formula, system, functional, remark, "ε(+2/0) − E_VBM, a-Al2O3 [eV]"
O vacancy in the vicinity of the a-SiO2/a-Al2O3 interface, "4.1 Å into the amorphous Al2O3 from interface 2, at a site bonded to 3 Al", HISS, one site in one model; includes a wider rearrangement of the stack; not converged with the cell's size; an unsure charge correction; a lower structure may be missing; the same calculation in HSE06 missed its lab check, 4.93